DFT results

crystal & symmetry & theory & E$_f$ [eV per atom] \\
\hline
CdP2 & Pna21 & DFT-r2SCAN & -0.2 \\
RuLa$_3$ & Pnma & DFT-PBE & -0.2 \\